{"formula": "W (110), bare", "case": "MoCl5 adsorbed on a full inhibitor layer of aniline (bound by aniline → C6H6N* + ½ H2; 2.7 per nm²), 1.48 nm² cell", "xc": "transition-state theory on rev-vdW-DF2//r²SCAN+rVV10", "remark": "not checked against measurements; the inhibitors move aside, over an unknown barrier; with estimated vibrations", "Arrhenius activation energy of molecular desorption (400 °C) [eV]": 3.30, "log10 of the rate constant of molecular desorption in s⁻¹ (250 °C)": -13.2, "log10 of the rate constant of molecular desorption in s⁻¹ (400 °C)": -6.1, "log10 of the rate constant of molecular desorption in s⁻¹ (550 °C)": -1.6}
{"formula": "Ru (0001), bare", "case": "tricarbonyl(trimethylenemethane)ruthenium adsorbed on a full inhibitor layer of acetone (bound by acetone → C3H5O* + ½ H2; 4.4 per nm²), 1.57 nm² cell", "xc": "r²SCAN+rVV10", "remark": "it binds more strongly between the inhibitors", "shortest distance from the molecule's H to an inhibitor's H [Å]": 2.17, "height of the precursor's Ru above the undisturbed layer's top heavy atom [Å]": 1.7, "net Bader charge of the adsorbed molecule [e]": -0.02}
{"formula": "amorphous HfO2 with 6.7 OH per nm²", "case": "HfCl4 adsorbed on a full inhibitor layer of butyltrihydroxysilane (bound by Si(nBu)(OH)3 + OH* → SiC4H11O3* + H2O; 4.2 per nm²), 1.19 nm² cell", "xc": "transition-state theory on r²SCAN+rVV10", "remark": "not checked against measurements; one patch of a glass that a learned potential made; the reference layer relaxed to a lower form; with estimated vibrations", "Arrhenius activation energy of molecular desorption (250 °C) [eV]": 0.46, "log10 of the prefactor of molecular desorption in s⁻¹ (250 °C)": 16.5, "log10 of the rate constant of molecular desorption in s⁻¹ (150 °C)": 11.0, "log10 of the rate constant of molecular desorption in s⁻¹ (250 °C)": 12.1, "log10 of the rate constant of molecular desorption in s⁻¹ (350 °C)": 12.8}
{"formula": "Si₀.₅Ge₀.₅(100) with OH on each dimer's Si and H on its Ge, on alternate sides of the row", "case": "tetrakis(dimethylamido)hafnium adsorbed on a full inhibitor layer of (dimethylamino)trimethylsilane (bound by SiMe3(NMe2) + H* → SiC3H9* + C2H7N; 3.3 per nm²), 1.22 nm² cell, gas at 10 Pa", "xc": "transition-state theory on rev-vdW-DF2//r²SCAN+rVV10", "remark": "not checked against measurements; one random arrangement of the alloy; with estimated vibrations", "log10 of the equilibrium fractional coverage by the intact molecule, ignoring reactions (250 °C)": -11.2}
{"formula": "Si(100)-(2×1):Cl with one Cl per dimer atom", "case": "reaction Cl* + Si3H8 → H* + SiH(SiH3)2Cl, 1.18 nm² cell, gas at 10 Pa", "xc": "transition-state theory on r²SCAN+rVV10", "remark": "this method missed its lab check on sticking probabilities; with estimated vibrations", "Arrhenius activation energy of the reaction from the adsorbed state (250 °C) [eV]": 1.61, "log10 of the prefactor of the reaction from the adsorbed state in s⁻¹ (250 °C)": 11.3, "log10 of the rate constant of the reaction from the adsorbed state in s⁻¹ (250 °C)": -4.2, "log10 of the reverse rate constant in s⁻¹ (250 °C)": -3.1, "log10 of the reaction probability per collision (250 °C)": -18.4}
{"formula": "Cu (110), bare", "case": "reaction MoO2Cl2 → MoO2Cl* + Cl* at a full inhibitor layer of (dimethylamino)trimethylsilane (bound by SiMe3(NMe2) → SiC5H14N* + ½ H2; 1.9 per nm²), less one molecule per cell,, 1.08 nm² cell", "xc": "rev-vdW-DF2//r²SCAN+rVV10", "remark": "not checked against measurements", "reaction energy (from the separated reactants to the adsorbed products) [eV]": -2.34}
{"formula": "TiN(111) with θ(O) = 1 at the next N sites and θ(H) = 1/3 on top of the O", "case": "WCl5 adsorbed, 0.93 nm² cell", "xc": "RPBE//r²SCAN+rVV10", "remark": "not checked against measurements; crowded by its periodic images; includes a surface proton's move; the adsorbed molecule is an ion", "molecular adsorption energy (negative if bound) [eV]": -0.13}
{"formula": "α-cristobalite SiO2(101) with 4.9 Cl per nm²", "case": "bis(ethylbenzene)molybdenum adsorbed, 1.63 nm² cell, gas at 10 Pa", "xc": "transition-state theory on ωB97M-V//r²SCAN+rVV10", "remark": "not checked against measurements", "log10 of the equilibrium fractional coverage by the intact molecule, ignoring reactions (250 °C)": -7.7}
{"formula": "amorphous MoO₃ with 4.1 × 10¹⁴ OH/cm² (model of Mo native oxide)", "case": "reaction C6H11O* + H2 → C6H12O + H* at a full inhibitor layer of 3-hexyne (bound by hexyne + H* → C6H11*; 2.7 per nm²), 1.46 nm² cell", "xc": "r²SCAN+rVV10", "remark": "one patch of a glass that a learned potential made", "length of the new H-Mo bond in the product [Å]": 1.70}
{"formula": "amorphous Si3N4 with 4.3 NH2 and 4.3 NH per nm², carrying the product of N-H* + Ru(cymene)(chd) → N-Ru(cymene)(chd·H)*", "case": "reaction Ru(cymene)(chd·H)* + H2 → Ru(chd·H)(H2)* + cymene (with the co-reactant's H-H bond parted), 1.16 nm² cell, gas at 10 Pa", "xc": "transition-state theory on r²SCAN+rVV10", "remark": "not checked against measurements; a lower path may exist; crowded by its periodic images; its edge-sharing tetrahedra may be unusually reactive; one patch of a glass that a learned potential made; the reference surface relaxed to a lower form; the saddle covers only part of the step; the slab has a lower form; the surface rearranged as it relaxed; with estimated vibrations", "log10 of the net rate per site in s⁻¹, ignoring competing reactions (150 °C)": -6.1, "log10 of the net rate per site in s⁻¹, ignoring competing reactions (250 °C)": -4.4, "log10 of the net rate per site in s⁻¹, ignoring competing reactions (350 °C)": -3.3, "log10 of the net rate per site in s⁻¹, ignoring competing reactions (450 °C)": -2.5}
{"formula": "bare Mo(110)", "case": "reaction C3H9Si* → CH3* + C2H6Si* at a full inhibitor layer of chlorotrimethylsilane (bound by SiMe3Cl → SiC3H9* + Cl*; 2.0 per nm²), 1.54 nm² cell", "xc": "RPBE//r²SCAN+rVV10", "remark": "r2SCAN+rVV10 missed its lab check on layers' densities and losses", "activation barrier [eV]": 0.42}
{"formula": "amorphous Ta₂O₅ surface with an OH density of 4.7 nm⁻²", "case": "MoCl5 adsorbed on a full inhibitor layer of butanethiol (bound by BuSH + OH* → C4H9S* + H2O; 3.1 per nm²), less one molecule per cell,, 1.27 nm² cell, gas at 10 Pa", "xc": "transition-state theory on optB88-vdW//r²SCAN+rVV10", "remark": "not checked against measurements; one patch of a glass that a learned potential made; the slab has a lower form; with estimated vibrations", "log10 of the equilibrium fractional coverage by the intact molecule, ignoring reactions (400 °C)": -2.2}
{"formula": "amorphous WO3 with 4.1 OH per nm² (a model of tungsten's native oxide), carrying the product of O-H* + RuCpEt(CO)2 → O-Ru(C5H5)(CO)2* + C2H6", "case": "reaction Ru(C5H5)(CO)2* + H2 → RuH(CO)2* + CpH, 1.46 nm² cell", "xc": "rev-vdW-DF2//r²SCAN+rVV10", "remark": "not checked against measurements; one patch of a glass that a learned potential made; other bonds change too; the precursor's own reaction is doubtful", "reaction energy (from the separated reactants to the adsorbed products) [eV]": 1.04, "desorption energy of the gaseous product [eV]": 0.06}
{"formula": "Pt (111), bare", "case": "reaction C4H9S* → C4H8 + SH* at a full inhibitor layer of butanethiol (bound by BuSH → C4H9S* + ½ H2; 5.4 per nm²), 1.67 nm² cell", "xc": "optB88-vdW//r²SCAN+rVV10", "remark": "r2SCAN+rVV10 missed its lab check on layers' densities and losses; a higher saddle may lie on the way; the reference surface relaxed to a lower form", "activation barrier [eV]": 1.65}
{"formula": "amorphous Al2O3 with 7.2 OH per nm²", "case": "reaction [C6H6N]* + GaCl3 → Cl* + [C6H6N]GaCl2 at a full inhibitor layer of aniline (bound by aniline + OH* → C6H6N* + H2O; 4.5 per nm²), less one molecule per cell,, 1.11 nm² cell, gas at 10 Pa", "xc": "transition-state theory on ωB97M-V//r²SCAN+rVV10", "remark": "not checked against measurements; from a constrained structure, not a true saddle; one patch of a glass that a learned potential made; the slab has a lower form; with estimated vibrations", "log10 of the net rate per site in s⁻¹, ignoring competing reactions (150 °C)": 0.5, "log10 of the net rate per site in s⁻¹, ignoring competing reactions (250 °C)": 2.3, "log10 of the net rate per site in s⁻¹, ignoring competing reactions (350 °C)": 2.3}
{"formula": "bare WC(0001), W termination", "case": "reaction [C6H5N]H* + HfCl4 → [C6H5N]HfCl3* + HCl at a full inhibitor layer of aniline (bound by aniline → C6H6N* + ½ H2; 3.4 per nm²), 0.88 nm² cell", "xc": "optB88-vdW//r²SCAN+rVV10", "remark": "not checked against measurements; from a constrained structure, not a true saddle; the layer has a lower form; the products lie above the transition state", "transition-state energy (relative to the separated reactants) [eV]": 0.27}
{"formula": "bare NiSi(010), in the setting Pnma, whose b is the shortest axis", "case": "reaction Hf(NMe2)4 → Hf(NMe2)3* + NMe2* (Hf(NMe2)4 = tetrakis(dimethylamido)hafnium) at a full inhibitor layer of butanethiol (bound by BuSH → C4H9S* + H*; 4.4 per nm²), 1.13 nm² cell, gas at 10 Pa", "xc": "transition-state theory on rev-vdW-DF2//r²SCAN+rVV10", "remark": "not checked against measurements; crowded by its periodic images; from a constrained structure, not a true saddle; the final products' energy is unknown; the slab has a lower form; with estimated vibrations", "log10 of the net rate per site in s⁻¹, ignoring competing reactions (150 °C)": -56.4, "log10 of the net rate per site in s⁻¹, ignoring competing reactions (250 °C)": -47.0, "log10 of the net rate per site in s⁻¹, ignoring competing reactions (350 °C)": -40.5}
{"formula": "bare cubic TaN(100), distorted", "case": "reaction HfCpCl3 → C5H4Cl3Hf* + H* (by C-H scission, with the H going to the surface's N; HfCpCl3 = trichloro(cyclopentadienyl)hafnium), 1.54 nm² cell", "xc": "r²SCAN+rVV10", "remark": "a structure isn't fully relaxed; the ideal slab's distortion is peculiar to this cell", "Bader charge of the reacting Ta atom at the transition state [e]": 1.86, "Bader charge of the reacting N atom at the transition state [e]": -1.73, "Bader charge of the reacting C atom at the transition state [e]": -0.52, "Bader charge of the reacting H atom at the transition state [e]": 0.37}
{"formula": "(0001) facet of hexagonal La₂O₃ bearing 10.0 hydroxyl (OH) groups per square nanometer", "case": "reaction Ru(dmbd)(CO)3 → Ru(dmbd)(CO)2* + CO (Ru(dmbd)(CO)3 = tricarbonyl(2,3-dimethylbutadiene)ruthenium), 1.20 nm² cell, gas at 10 Pa", "xc": "transition-state theory on rev-vdW-DF2//r²SCAN+rVV10", "remark": "not checked against measurements; the slab has a lower form; the surface has many forms, and lower ones may exist", "Arrhenius activation energy of desorption of the gaseous product (250 °C) [eV]": 0.12, "log10 of the rate constant of desorption of the gaseous product in s⁻¹ (250 °C)": 12.7}
{"formula": "wurtzite CoO(0001) with 5.7 bridging OH per nm² (a model of cobalt's native oxide), carrying the product of O-H* + RuCpEt(CO)2 → O-RuEt(CO)2* + CpH", "case": "reaction RuEt(CO)2* + H2 → RuH(CO)2* + C2H6, 1.40 nm² cell, gas at 10 Pa", "xc": "transition-state theory on optB88-vdW//r²SCAN+rVV10", "remark": "not checked against measurements; this method nearly closes the oxide's gap", "Arrhenius activation energy of desorption of the gaseous product (250 °C) [eV]": 0.23, "log10 of the rate constant of desorption of the gaseous product in s⁻¹ (250 °C)": 11.6}
{"formula": "4H-SiC(0001) with each outermost Si atom capped by a single OH", "case": "reaction O-H* + Hf(NEtMe)4 → O-Hf(NEtMe)3* + HNEtMe (Hf(NEtMe)4 = tetrakis(ethylmethylamido)hafnium), 1.80 nm² cell", "xc": "ωB97M-V//r²SCAN+rVV10", "remark": "not checked against measurements; on the hexagonally stacked one of this polytype's two terraces; the gaseous product is hardly bound there", "reaction energy (from the separated reactants to the adsorbed products) [eV]": -1.59}